With r2SCAN meta-GGA, we obtain for rhombohedral Nb3Mo3Si2 (space group R32, no. 155) an interband ε2 (3 eV) of 25 and an interband ε2 (5 eV) of 13.